cluster of 4 manganese atoms on a bare (10-10)-oriented wurtzite ZnO substrate, most stable 3D or vertical isomer / r2SCAN+rVV10 / minimum Mn–Mn distance within the cluster 2.62 Å / shortest distance to a surface O atom 1.94 Å / net atomic charge summed over the cluster, Bader method 1.79 e / μ_spin(cluster), Hirshfeld 9.0 μ_B / cluster–support adhesion energy, E_adh (gas-phase cluster fixed in the adsorbed geometry as reference, positive for binding) 7.48 eV
Mn_6 adsorbed on the (2×2) O(hcp)/Ru(0001) surface at 0.25 ML O coverage, lowest-energy structure lying parallel to the surface / r2SCAN+rVV10 (remark: the slab's magnetism may be an artefact) / minimum Mn–Mn distance within the cluster 2.62 Å / shortest distance to a surface O atom 1.95 Å / net atomic charge summed over the cluster, Bader method 3.00 e / μ_spin(cluster), Hirshfeld 9.9 μ_B / cluster–support adhesion energy, E_adh (gas-phase cluster fixed in the adsorbed geometry as reference, positive for binding) 14.33 eV
a 6-atom Mn cluster on Al(111), lowest heaped or upright form / r2SCAN+rVV10 / minimum Mn–Mn distance within the cluster 2.57 Å / shortest distance to a surface Al atom 2.57 Å / μ_spin(cluster), Hirshfeld 8.5 μ_B / cluster–support adhesion energy, E_adh (gas-phase cluster fixed in the adsorbed geometry as reference, positive for binding) 9.25 eV